CCl2F2 (#43), (210) surface plane
functional: r²SCAN+rVV10
surface energy: 0.10 J m⁻²